With LDA, we obtain for a neutral vacant silver site in Au$_{5}$Ag$_{4}$ (I4/mmm) (in the gold-rich limit, using a cell of 27 atoms) (remark: doubtful: it includes the strain energy of another functional's geometry) a defect formation energy of 1.06 eV.

Calculations on HfPt$_{5}$Pb$_{2}$ (I4/mmm) with HSE06 yield a density of states within about 0.4 eV of the Fermi level of 0.391 states/eV per atom, a shear modulus (Hill average) of 33.99 GPa, a Young's modulus (Hill average) of 95.41 GPa, a highest zone-centre vibration of the computed cell of 192.5 cm⁻¹, a Poisson's ratio (Hill average) of 0.404 and a longitudinal speed of sound in a polycrystal of 3.424 km/s.

With HSE06, we obtain for Ba$_{2}$SrS$_{3}$ (P$\bar{3}$m1) a calculated smallest direct gap of 3.424 eV and a hole mass (harmonic mean over directions) of 0.571 m_e.

With r²SCAN, we obtain for the (110) surface of PtNi2CuAl4 (P4mm) (10.3 Å film) a surface energy of 1.41 J/m².

Calculations on a (110)-oriented ZrRuNiIn surface (F$\bar{4}$3m) (d$_{slab}$ = 9.0 Å) with PBEsol yield a surface energy of 1.67 J/m².

With PBEsol, we obtain for a (101) slab of rubidium hexaiodopalladate(IV) (I4/m) (d$_{slab}$ = 19.0 Å) an electron affinity of 5.05 eV.

Calculations on a (100)-oriented MoCo$_{3}$ surface (Pmmn) (d$_{slab}$ = 4.0 Å) with optB88-vdW yield a calculated band gap of 0.00 eV.

With r2SCAN+D3(BJ), we obtain for Zr$_{2}$TaS$_{6}$ (C2/m) a mean spacing of the layers of 5.873 Å.

Calculations on a (100)-oriented UNi$_{2}$As$_{2}$ surface (P4/nmm) (d$_{slab}$ = 4.1 Å) with PBEsol yield a mean distance to the nearest neighbour of 2.426 Å, a distance between the film's outermost nuclei of 2.839 Å and a shortest distance between two atoms of 2.363 Å.

With r²SCAN, we obtain for NbCoB$_{2}$ (Pnma) a density of states within about 0.4 eV of the Fermi level of 0.500 states/eV per atom.

Calculations on the (11-20) surface of Na4CdAs2 (R-3m) (12.8 Å film) with r²SCAN yield an ionization potential of 3.73 eV.

With LDA, we obtain for a substitutional germanium impurity at the arsenic site in YFe$_{4}$As$_{2}$ (P4$_{2}$/mnm) (1 of 8 replaced) (remark: doubtful: it includes the strain energy of another functional's geometry) a substitution energy of 0.68 eV.

Calculations on a substitutional vanadium impurity at the germanium site in Ge$_{2}$As$_{2}$Te$_{5}$ (P$\bar{3}$m1) (1 of 8 replaced) with PBEsol+SOC yield a net spin moment of the cell of 2.953 μB, a largest spin moment on one atom of 2.411 μB and a largest orbital moment on one atom, in size of 0.032 μB.

With PBEsol, we obtain for CoNi$_{2}$Al$_{4}$ (R$\bar{3}$m) an elastic constant C33 of 288.7 GPa, an elastic constant C44 of 101.0 GPa, a Poisson's ratio (Hill average) of 0.227, a longitudinal speed of sound in a polycrystal of 7.404 km/s, a transverse speed of sound in a polycrystal of 4.402 km/s and an elastic Debye temperature of 620.5 K.

With r²SCAN, we obtain for a (001)-oriented ScPdIn$_{2}$ surface (Cmcm) (d$_{slab}$ = 10.9 Å) (remark: doubtful: the differences between the cells may be largely numerical noise or rounding) a work function of 4.03 eV.

With r2SCAN+SOC, we obtain for a substitutional lead impurity at the copper site in Cu$_{2}$GaAlTe$_{4}$ (I$\bar{4}$2m) (1 of 8 replaced) a calculated gap between filled and empty levels of 0.000 eV.

Calculations on Hf$_{3}$VS$_{2}$Se$_{6}$ (Cm) with r2SCAN+D3(BJ) yield a net moment of 0.09 μB per atom.

With rigid-ion Morse (force field), we obtain for LiNbO3-type zinc tin trioxide (R3c) a volume of 11.0 Å³ per atom.

With SCAN+rVV10, we obtain for Zr$_{6}$RhSn (Pm$\bar{3}$) a density of states within about 0.4 eV of the Fermi level of 1.095 states/eV per atom.

With r2SCAN+D3(BJ)-ATM+SOC, we obtain for In$_{5}$S$_{8}$ (I$\bar{4}$m2) a density of states within about 0.4 eV of the Fermi level of 0.708 states/eV per atom.

Calculations on BeZnCd$_{2}$SeTe$_{3}$ (Cm) with SG4 yield an energy of formation of -0.34 eV per atom.

With r²SCAN, we obtain for a neutral hydrogen interstitial in TaPt$_{2}$ (Immm) (27-atom supercell) a largest shift of a host atom of 0.051 Å.

Calculations on a (100)-oriented CdZn$_{2}$Te$_{3}$ surface (Cmc2$_{1}$) (d$_{slab}$ = 13.1 Å) with HSEsol yield an electron affinity of 3.46 eV.

Calculations on MgPt$_{2}$In (P4/mmm) with MS-PBEl yield a density of states within about 0.4 eV of the Fermi level of 0.288 states/eV per atom.